DFT results

Ca2CdAsBi (Cmc2_1, orthorhombic) by DFT-PBEsol → E_form -0.82 eV/atom
Pt2NiCu9(0001) (P-3m1, trigonal), d_slab = 12.5 Å by r²SCAN+rVV10 (remark: doubtful: the k-mesh, or the interpolation on it, may be too coarse) → work function 4.99 eV
barium zinc oxysulfide (P3m1, trigonal), N replacing O, 1-in-9 replacement by DFT-HSE06 (remark: doubtful: it includes the strain energy of another functional's geometry) → energy of substitution 5.61 eV
MgRuIrGe (F-43m), (110) surface, 6.4 Å film by DFT (LDA) (remark: doubtful: it includes the strain energy of another functional's geometry) → E_surf 2.08 J/m^2
RbKS(110) (Pnma, orthorhombic), d_slab = 10.6 Å by MGGAC → ionisation energy 3.20 eV
PdNiSn4 (P21/c), (010) surface, 10.4 Å film by DFT-PBEsol (remark: doubtful: the cells may differ in a second way, such as a distortion that only some of them made, so their differences needn't come from the stated change) → work function 4.27 eV
SrTe2 (Pnma, orthorhombic), neutral Te vacancy (8-fold site), supercell of 24 atoms by DFT-r2SCAN → mean outward displacement of first-shell atoms from the defect site 0.012 angstrom, largest atomic shift in the host crystal 0.553 angstrom
SrTiB4 (Cmmm) by DFT-r2SCAN → density of states within about 0.4 eV of the Fermi energy 0.310 states/eV per atom